DFT results

| Crystal | Case | Theory | Remark | E(0/-1) − E_V, with E_V of GaAs [eV] |
|---|---|---|---|---|
| an As dangling bond (backed by two Ga and one Al) with added F near the interface of Al2O3 on As-terminated GaAs(001) | 1.0 Å into the GaAs from interface 2, the lower As-terminated (001) face of GaAs against Al2O3 | HISS | one site in one model; a lower structure may be missing; the passivant also bonds to other atoms; the passivant doesn't stay bonded at the defect; includes a wider rearrangement of the stack; the defect moves or rebonds away from this site; the same calculation in HSE06 missed its lab check | 0.17 |